DFT results

With HSE, we obtain for Zn3Se2S (space group Pm, no. 6) a theoretical smallest direct gap of 2.686 eV. With r²SCAN+SOC, we obtain for URbO3Cl (space group P2_1/m, no. 11) (+3% axial strain in the [100] direction) a theoretical smallest direct gap of 1.659 eV.